Calculations on the F-Na pair (F_O–Na_Mg) in cubic magnesium oxide (MgO) in #225 with HSE06 yield a total magnetic moment in charge state 0 of 0 μB. Calculations on the hexagonal Y-Sc-Zr compound YSc₆Zr(101̄1) surface in #187 (terminated by 2 Sc over 2 Sc and YSc) with r²SCAN yield a vacuum work function of 3.21 eV.